DFT results

Compound, Symmetry, System, Method, Remark, Total magnetic moment per atom [Bohr magnetons per atom]
CoPtAl2, "P4/mmm, No. 123", -, RPBE, -, 0.2
Cu2FeSnS4, Fmm2, "+1.5% uniaxial strain along [100], other dimensions held", PBEsol, -, 0.0
MnGeN2, P3m1, +2% biaxial strain in the (0001) plane, LAK, not the ground state, 1.2
Sr2Mn3O5, "C2/m, No. 12", -, PBE+U, -, 0.0
Mn2Ni4PbGa, "R-3m, No. 166", -, PBEsol, -, 1.0
Fe2CoPt, R3m, -, PBE, -, 1.9
FeCoO2, P4/mmm, -0.75% biaxial strain in the (001) plane, PBEsol, not the ground state, 1.7
KNaCo4Se4, C2/m, -0.75% biaxial strain in the (001) plane, PBE, -, 0.4
VSnSe4, "P-3m1, No. 164", on the lattice of VSnS4, LDA, -, 0.1
Co2InSn, "P21, No. 4", at 4 GPa, WC, -, 0.3
AuMn, "Pm-3m, No. 221", on the lattice of AuZn, PBE, -, 2.1
CaMnO3, "P63/mmc, No. 194", -, PW91, not the ground state, 0.6